Simulation summary

* non-crystalline In–Ga–Zn oxide with [In]:[Ga]:[Zn] = 1:4:1, H atom (of a hydroxyl; nearest O at 0.974 and 2.60 Å; its O has Ga at 2.08 Å (which has 5 O), Ga at 2.12 Å (5 O), In at 2.28 Å (3 O)) at interstitial H (charge -1; as a hydroxyl; nearest metals Ga at 2.4 Å, Ga at 2.5 Å, In at 2.5 Å, Ga at 3.3 Å and Ga at 3.5 Å): r2SCAN (remark: such values missed their lab check, which had only other elements; a learned potential made the glass; the structure isn't a minimum in HSE06; metals trap two of the electrons, and in HSE06 such forms are almost never as stable as charge +1; includes a lasting rearrangement of the glass) quadrupole coupling C_Q of ²H 0.280 MHz, field-gradient asymmetry η 0.04
* NiSi (Pnma), substitutional-interstitial Pt-H pair (Pt on the Ni site), MnP prototype, 96-site cell, d = 3.73 Å, non-overlapping host neighbour shells, H neighbours: 3 Ni + 2 Si: PBEsol on rescaled r2SCAN geometries (remark: not checked against measurements) binding energy (positive if they attract) -0.001 eV
* Si, Zn_{Si}–Co_{i} pair, total magnetization (μB): 0 for q = +1, 1 for q = 0: r2SCAN (remark: the spin is unsure; may be a broken-symmetry spin state; one charge would lose its carrier to a band; such values missed their lab check) effective phonon energy (charge +1, along the +1/0 configuration coordinate) 16 meV, relaxation energy (charge 0, from the geometry of charge +1) 0.04 eV, Huang Rhys factor (charge 0, from the geometry of charge +1) 1.9, effective phonon energy (charge 0, along the +1/0 configuration coordinate) 18 meV
* the gas-phase dissociative electron attachment e⁻ + CrO2H(NMe2) → CrO2(NMe2)⁻ + H: PBE0-D3(BJ)//ωB97X-D3(BJ) (remark: not checked against measurements; the double hybrid and the other functionals disagree) thermochemical threshold energy at 0 K 0.15 eV
* loss of H⁺ from the neutral complex [Zn(C2H6O7P2)(H2O)4] to give [Zn(C2H5O7P2)(H2O)4]⁻ in water, ligand, in any protonation state: 1-hydroxyethane-1,1-diphosphonate: r2SCAN-D4/SMD//B3LYP-D4 with 12 explicit outer waters (remark: the same calculation in ωB97M-V/SMD missed its lab check; the method's mean absolute error on like measurements is 2.6 log units) pKa at 25 °C 0.4
* reaction Cu(acac)2(g) → Cu(s) + 15/8 CH3CCH(g) + 2 CH2CO(g) + 3/8 CO2(g) + 5/4 H2O(g), acac: acetylacetonate: RPBE//rev-vdW-DF2 (remark: this method missed its lab check, putting depositions too far uphill) electronic reaction energy 4.56 eV, reaction free energy with each gas at 1 bar (200 °C) 0.55 eV, reaction free energy with each gas at 1 bar (300 °C) -0.19 eV, reaction free energy with each gas at 1 bar (400 °C) -0.93 eV
* a-SiO2 on a-InGaZnO4 (model 2), added F atom (bonded to 2 In at 2.25 to 2.37 Å with an angle of 102°; 1.9 Å into the amorphous InGaZnO4 from the interface) at an O vacancy with added F (charge +1; 1.9 Å into the amorphous InGaZnO4 from the interface) in a stack: HSE06 ΔSCF (remark: atoms' shifts narrowly missed their lab check; one small model of the interface) core-level F 1s binding energy (from the valence band maximum of amorphous InGaZnO4, calibrated to one measured line) 682.56 eV
* amorphous Ga2O3, Ga atom (bonded to 4 O at 1.77 to 1.90 Å), defect-free, quenched sample 8: HSE06 on r2SCAN geometries (remark: such values missed their lab check; a learned potential made the glass) quadrupole coupling C_Q of ⁷¹Ga 20.7 MHz
* reaction RuCp2* → Ru(Cp)* + (Cp)* on Ru(0001) precovered with 3.8 CO per nm², in-plane cell area 1.59 nm²: rev-vdW-DF2 (remark: this method missed its lab check on clean surfaces' barriers; the saddle is mainly another motion than the bond's breaking) activation barrier from the adsorbed reactant 1.33 eV
* GeSe with an amorphous structure, reaction Ge-Ge + H2O → Ge-OH + H-Ge of one molecule with one Ge-Ge bond, one typical site, d(Ge–Ge) = 2.5 Å, attacked Ge bound to 2 Se + 2 Ge, leaving Ge to 2 Se + 2 Ge, ∠(attacked–leaving–neighbor) = 92°, 99°, 144°: rev-vdW-DF2 on r2SCAN+rVV10 geometries (remark: not checked against measurements; a learned potential made the glass) energy of the molecule beside the bond before it reacts (relative to the free gas and the empty glass) -0.51 eV
* β-Si3N4(0001) functionalized with NH2 at 6.0/nm² and NH at 6.0/nm², those unreacted N-H bonds that were held in place (23 per cell) around the step N-H* + SiH2I2 → N-SiH2I* + HI, in-plane cell area of 1.5 nm²: finite-field PBEsol (remark: not checked against measurements; the product may have lower forms; each bond is taken as a local mode) summed infrared intensity of their stretches (after the step, field normal to the surface) 207 km/mol
* α-Al2O3, Ca_{Al}–Hf_{Al} pair, charge -2, atom: Hf with 6 O at 2.03 to 2.20 Å and 1 Al at 2.57 Å, part of the defect: HSE06 ΔSCF on r2SCAN geometries (remark: such values missed their lab check, which had only other elements; the frozen core may make Hf's shifts 10 to 20% too large) core-level Hf 4f binding-energy shift (relative to Hf on Al's site at charge +1) -3.87 eV
* (111)-oriented ZnTe surface (F-43m), Te atom 0.16 Å beneath the outermost atom on one side of a stepped slab, thickness 21.2 Å, in-plane cell 8.65 Å × 8.65 Å, cell angle 60°: r2SCAN (remark: may depend on the slab's thickness) Bader charge -0.58 e, shortest Te-Zn distance 2.614 Å
* amorphous oxide of In and Zn in the atomic ratio 1:3, Zn atom (bonded to 4 O; 3.19 Å from the defect) at an O vacancy holding one H (charge +1; as H on metal; the missing O was bonded to 2 In and 2 Zn; nearest metals Zn at 1.9 Å, Zn at 2.2 Å, In at 2.4 Å, In at 2.4 Å and Zn at 3.1 Å): r2SCAN (remark: such values missed their lab check; a learned potential made the glass) quadrupole coupling C_Q of ⁶⁷Zn 22.3 MHz, field-gradient asymmetry η 0.41
* c-BN, S_{N}–H_{i} pair, charge +1, spin 1/2, about Cs symmetry, nucleus: S with 4 B at 1.72 to 1.80 Å, part of the defect, 1.72 Å from the atom with the most spin: r2SCAN on HSE06 geometries (remark: this charge is never the stable one) quadrupole coupling eQVzz/h of ³³S -3.49 MHz, net spin on the atom (in its Voronoi cell) 0.031 electrons
* 4H-SiC, Ti_{Si}–F_{i} pair, 4H polytype, charge 0, spin 1/2, on the quasi-cubic site of Si, about Cs symmetry, nucleus: Si with 4 C at 1.83 to 1.91 Å, 3.23 Å from the atom with the most spin, mean of 2 alike: HSE06 (remark: this charge is never the stable one; the isotropic part lacks core polarization) principal ²⁹Si hyperfine value (smallest in size) -16.1 MHz, principal ²⁹Si hyperfine value (middle in size) -16.6 MHz, principal ²⁹Si hyperfine value (largest in size) -19.5 MHz
* AlN, Ca_{Al}–Hf_{Al} pair, charge +1, spin 1/2, about C1 symmetry, nucleus: Ca with 5 N at 2.16 to 2.76 Å, part of the defect, 2.19 Å from the atom with the most spin: DD-PBE0 on HSE06 geometries (remark: the sign means little, as η is near 1) quadrupole coupling eQVzz/h of ⁴³Ca 2.98 MHz
* Si–Si bond scission in SiF3-Si(SiH3)2GeH3 (SiGe cluster model) by aqueous F⁻, 3 extra explicit H2O, [etchant] = 1 M, associative pathway: ωB97M-V/SMD//B3LYP-D4 (remark: this method missed its lab check; the change with temperature is unreliable; the vibrations don't confirm a saddle) Gibbs energy barrier at 80 °C (largest rise from the reactants or any minimum reached first) 42.8 kJ/mol, log10 of the Eyring rate per bond in s⁻¹ (80 °C, 1 mol/L of etchant) 6.5
* pristine hexagonal La2O3(0001), surface O atom (bonded to O and 4 La; 2.1 Å below the adsorbate-free surface's top heavy atom) beside reacted SF6 (split into F4S (on La) and 2 × F (on La)), surface coverage 0.83 nm⁻²: HSE06 ΔSCF on r2SCAN+rVV10 geometries (remark: its lab check passed, but had no case like this; other products may be lower; a little less sure, as it converged slowly) core-level O 1s binding energy (from the vacuum level of the adsorbate-free surface, calibrated to one measured line) 536.25 eV
* amorphous In-Zn oxide (In:Zn = 2:1), In atom (with a share of the trapped electrons; neighbours O at 2.13, 2.15 and 2.24 Å; nearest metal Zn at 3.20 Å; 1.56 Å from the defect) at an O vacancy (charge 0; the missing O was bonded to 3 In; nearest metals In at 1.6 Å, In at 2.0 Å, In at 2.4 Å, Zn at 3.1 Å and In at 3.5 Å): r2SCAN (remark: not checked against measurements; a learned potential made the glass; with the core hole its sign may differ) initial-state In 1s binding-energy shift (relative to its element's mean in the defect-free film) 0.49 eV, initial-state In 1s binding-energy shift (relative to the same atom without the defect) 1.01 eV
* 2H-WSe2 (space group P63/mmc) doped with 2.0×10²¹ cm⁻³ vanadium occupying 12.5% of the tungsten sites, layered bulk, neutral dopants in a periodic supercell, undoped r2SCAN+rVV10 lattice parameters, without SOC: r2SCAN on r2SCAN+rVV10 geometries (remark: not checked against measurements) shift on doping of the lowest level into which the valence band edge splits (minority spin) -0.685 eV, spectral weight of the lowest level into which the valence band edge splits (minority spin) 13 %, shift on doping of the second-lowest level into which the valence band edge splits (minority spin) 0.323 eV, spectral weight of the second-lowest level into which the valence band edge splits (minority spin) 87 %
* bare Mo(110), C atom (bonded to 3 H and F) of intact adsorbed CH3F, coverage 0.89 per nm²: r2SCAN on r2SCAN+rVV10 geometries Bader charge of C (ground state) 0.45 e, Bader charge of C (with the core hole, counting its charge) -0.63 e, adsorbate's gain of Bader electrons with the core hole (which overstates the charge transfer) 0.57
* cyclo[C(CH3)(Si)CHCHCHCH] adsorbed on Si-terminated ZrSi2(021) (axes c < a < b): rev-vdW-DF2 net Bader charge on the adsorbate -0.16 e, work function change on adsorption (one adsorbate per 0.92 nm²) -0.60 eV, highest harmonic wavenumber of the adsorbate 3133 cm-1
* Rh (Fm-3m), cleavage fracture along a (111) sheet of C_i defects, 4.0 C atoms/nm² (1 per 4 primitive surface cells), charge-neutral supercell, cleaved between atomic layers 2.19 Å apart: RPBE on rescaled r2SCAN geometries (remark: not checked against measurements; may be of another magnetic state) change in the rigid work of separation per C atom (from the pure crystal's) -0.23 eV, peak traction (in rigid separation, estimated at r2SCAN's peak opening) 31.2 GPa, relative change in the peak traction (from the pure crystal's, estimated at r2SCAN's peak opening) 4.6 %